La2Te5 (space group Cmcm, no. 63) by r²SCAN+D4 -> volumetric mass density 6.72 g cm⁻³, energy above the convex hull of competing phases 1 meV per atom, total DOS at the Fermi energy 0.17 per eV per atom
chalcopyrite copper aluminum ditelluride by r²SCAN -> volumetric mass density 5.25 g cm⁻³, energy above the convex hull of competing phases -37 meV per atom, E_coh per atom 3.43 eV per atom; vs measured: density 5.5 g/cm³ (chalcopyrite)
MnRuAs2 (space group P21/m, no. 11), (10-1) face by r²SCAN (remark: on (10−1), with the saddle 0.04 eV below the gas) -> r²SCAN barrier height E_b for dissociative chemisorption of gaseous H2O 0.00 eV
TlSr16Sc15O40 (space group Cm, no. 8) by r²SCAN -> volumetric mass density 4.62 g cm⁻³, energy above the convex hull of competing phases 78 meV per atom, E_coh per atom 6.15 eV per atom